Simulation summary

trigonal ordered GaP$_{0.5}$As$_{0.5}$(11-20) (P3m1, no. 156), 3.9 Å thick
functional: HSE06@PBE
theoretical minimum vertical band gap: 2.583 eV
experimental value: GaP0.5As0.5 (alloy, F-43m): smallest direct gap 2.04 eV (polycrystal, 1e+17 carriers per cm³, 300 K, electroreflectance)